DFT results

Mg4NiO5 (C2/m), (100) surface plane, 17.1 Å thick film by GGA-PBEsol -> maximum atom-resolved spin moment 1.548 Bohr magnetons
CuMgO4Pd (Imma) by LDA (remark: doubtful: the moment doesn't fit the electron count, so bands are partly filled on this k-mesh) -> maximum atom-resolved spin moment 0.499 Bohr magnetons
Ti5TaCo6, (010) film, about 12 Å thick ({110} on the underlying cubic axes), with Ni for the outermost Co by r²SCAN (remark: doubtful) -> maximum atom-resolved spin moment 1.369 Bohr magnetons
Rh5Ru7 (P3m1), Fe incorporated on the Rh sublattice (FeRh) (site 4 of 5), 20% Fe-doped by HSE -> maximum atom-resolved spin moment 3.499 Bohr magnetons
B2CoCr2 (P4/mbm), (101) surface plane, 7.8 Å thick film by HISS -> maximum atom-resolved spin moment 3.458 Bohr magnetons
Mn2CuAs2O8 (P-1), (001) surface, 12.3 Å film by GGA-PBEsol -> maximum atom-resolved spin moment 3.941 Bohr magnetons
MgCrF6 (P312), (11-20) surface, 4.8 Å film by r²SCAN -> maximum atom-resolved spin moment 1.654 Bohr magnetons
CuF6MgNa (P312) by mBEEF -> maximum atom-resolved spin moment 1.176 Bohr magnetons
SnTiZr (I4/mmm), (100) surface plane, 4.0 Å thick film by HISS (remark: doubtful) -> maximum atom-resolved spin moment 1.392 Bohr magnetons
Co9MnV2 (P4/mmm) by LDA (VWN) (remark: doubtful: the run may have ended in a false, metastable or unconverged electronic or spin state) -> maximum atom-resolved spin moment 0.000 Bohr magnetons
Cd8GeP15Sr12 (Cm) by optPBE-vdW (remark: doubtful) -> maximum atom-resolved spin moment 0.050 Bohr magnetons
Cl5Cs3Mn (I4/mcm) by LMBJ -> maximum atom-resolved spin moment 4.399 Bohr magnetons
Ta2VO6 (P-31m) by r²SCAN -> maximum atom-resolved spin moment 2.574 Bohr magnetons
Cd2CuO8P2 (P-1), (001) surface plane, 19.5 Å thick film by TM -> maximum atom-resolved spin moment 0.655 Bohr magnetons
AlF6MnTl (P312) by MS1 -> maximum atom-resolved spin moment 4.629 Bohr magnetons
Cs2NiP2S6 (P21/c) by GGA-PBEsol -> maximum atom-resolved spin moment 1.231 Bohr magnetons
CrN5Nb4 (I4/m), (001) surface plane, 6.5 Å thick film by HSE12s -> maximum atom-resolved spin moment 3.260 Bohr magnetons
Eu3B2O6 (R-3c) by PBEsol+SOC (remark: doubtful) -> maximum atom-resolved spin moment 6.596 Bohr magnetons, magnitude of the largest atomic orbital magnetic moment 0.122 Bohr magnetons
Gd3FeAlS7 (P63) by GGA-PBEsol -> maximum atom-resolved spin moment 6.896 Bohr magnetons
O2Tb2Te (I4/mmm) by HSE -> maximum atom-resolved spin moment 5.902 Bohr magnetons
RbEuS2O8 (C2/c) by mBEEF -> maximum atom-resolved spin moment 6.092 Bohr magnetons
Co3Mn (R-3m), (0001) surface plane, 15.8 Å thick film by HSE (remark: doubtful: the result may owe much to the strain of another method's geometry) -> maximum atom-resolved spin moment 3.887 Bohr magnetons
NaMoCl6 (R-3) by HSE -> maximum atom-resolved spin moment 0.880 Bohr magnetons
C3CsN3NiS3 (P21/c) by r2SCAN+rVV10 -> maximum atom-resolved spin moment 1.595 Bohr magnetons
EuF7Sn (P21), (001) surface plane, 8.1 Å thick film by r²SCAN -> maximum atom-resolved spin moment 5.911 Bohr magnetons
Br4Mo (C2/m) by r²SCAN -> maximum atom-resolved spin moment 0.826 Bohr magnetons
CuK2O2, (110) surface slab, slab thickness of about 11 Å, indexed in the ordered cell, Cu atoms nearest the surface replaced with Ni by HSE -> maximum atom-resolved spin moment 1.463 Bohr magnetons
BaBi2NiO12SrTe2 (R3) by GGA-PBEsol -> maximum atom-resolved spin moment 1.526 Bohr magnetons, mixing enthalpy with respect to R-3 Ba2Bi2NiTe2O12 and R-3 Sr2Bi2NiTe2O12 3.154 meV per atom
VCdI4, sheet by WC -> maximum atom-resolved spin moment 2.977 Bohr magnetons
CoTeO3 (Pnma), (001) surface, 10.5 Å film by GGA-PBEsol (remark: not the ground state) -> maximum atom-resolved spin moment 2.464 Bohr magnetons
LaCrS3 (Pnma) by BEEF-vdW -> maximum atom-resolved spin moment 2.921 Bohr magnetons
F6FeNa2Zn (Amm2) by r²SCAN -> maximum atom-resolved spin moment 3.702 Bohr magnetons